DFT results

Q: What does PET-MAD-S 1.6 (machine-learned potential) give for rhombohedral NbRb3SeTe3 (space group R3m, #160)?
A: The average volume per atom is 41.8 Å³ per atom.